Simulation summary

hexagonal CoCu (P-6m2), +0.8% uniaxial strain along [11-20]; GGA-PBEsol; magnetization M: 0.83 μB per atom
monoclinic RuCo4Ni2 (Cm), +1.6% biaxial strain in the (010) plane; r²SCAN; magnetization M: 1.32 μB per atom
monoclinic Fe2CoPdNi4 (C2/m), +1.5% uniaxial strain along [010]; LDA (VWN); magnetization M: 1.27 μB per atom
trigonal MnZnOS (P3m1); HSE03; magnetization M: 1.25 μB per atom
MnFe2Ru2Ni7 (Pmmm); GGA-PBE; magnetization M: 0.95 μB per atom
cubic CoPt (Pm-3m); AM05; magnetization M: 1.15 μB per atom; vs experiment: CoPt (tetragonal, P4/mmm): saturation moment per atom = 1.18 μB
Fe2Co3Pt3 (P-4m2), +2.4% uniaxial strain along [001]; r²SCAN; magnetization M: 1.63 μB per atom
orthorhombic MnNbS4 (Amm2), +1.6% biaxial strain in the (100) plane; rev-vdW-DF2; magnetization M: 0.00 μB per atom